Simulation summary

crystal	symmetry	method	remark	result
monoclinic Cr2BiNa3S6	C2/m	r2SCAN meta-GGA	-	calculated least direct gap 1.21 eV; calculated band gap with spin-orbit coupling 1.08 eV
triclinic C10H8N6O7	P-1	HSE06 hybrid DFT	-	calculated least direct gap 2.95 eV; calculated band gap with spin-orbit coupling 2.71 eV
trigonal RhLiCs2Br6	P-3m1	HSE06 hybrid DFT	-	calculated least direct gap 2.95 eV; calculated band gap with spin-orbit coupling 2.86 eV
monoclinic double perovskite HfMgLa2O6	-	HSE06 hybrid DFT	-	calculated least direct gap 6.18 eV; calculated band gap with spin-orbit coupling 6.16 eV; calculated least direct gap with spin-orbit coupling 6.17 eV
monoclinic USc2Rb3Se6	C2/m	HSE06 hybrid DFT	-	calculated least direct gap 0.96 eV
V9O21(PO4)	I-4	HSE06 hybrid DFT	-	calculated least direct gap 2.14 eV; calculated band gap with spin-orbit coupling 1.86 eV
monoclinic PaDyBa2S6	P21/c	HSE06 hybrid DFT	4f levels left out	calculated least direct gap 3.18 eV; calculated band gap with spin-orbit coupling 2.91 eV; calculated least direct gap with spin-orbit coupling 2.95 eV
RaZnH4	Pnma	HSE06 hybrid DFT	-	calculated least direct gap 4.26 eV; calculated band gap with spin-orbit coupling 4.21 eV; calculated least direct gap with spin-orbit coupling 4.25 eV
rhombohedral PuN3O6	R3m	HSE06 hybrid DFT	-	calculated least direct gap 3.14 eV
monoclinic Zn2CdRb2O4	C2/m	HSE06 hybrid DFT	-	calculated least direct gap 2.62 eV; calculated band gap with spin-orbit coupling 2.58 eV
orthorhombic K5OIBr2	Immm	HSE06 hybrid DFT	-	calculated least direct gap 2.54 eV; calculated band gap with spin-orbit coupling 2.54 eV; calculated least direct gap with spin-orbit coupling 2.54 eV
monoclinic HfCu2K2Se4	C2/m	HSE06 hybrid DFT	-	calculated least direct gap 0.66 eV; calculated band gap with spin-orbit coupling 0.65 eV; calculated least direct gap with spin-orbit coupling 0.65 eV
monoclinic ZrCu2TlF8	C2/m	HSE06 hybrid DFT	-	calculated least direct gap 0.50 eV
RbMnCl2F	P4/mmm	HSE06 hybrid DFT	-	calculated least direct gap 5.69 eV
trigonal MnRb2TeO6	P-31c	HSE06 hybrid DFT	-	calculated least direct gap 3.89 eV; calculated band gap with spin-orbit coupling 3.87 eV
Sr5La5CuNi4O20	P1	r²SCAN+U	-	calculated least direct gap 0.19 eV